DFT results

[r²SCAN] Pa₂AgCeO₈ [F222]: avg. Bader vol. (Ag) = 14.7 Å3, avg. Bader vol. (Ce) = 15.0 Å3, avg. Bader vol. (Pa) = 15.1 Å3, avg. Bader vol. (O) = 12.3 Å3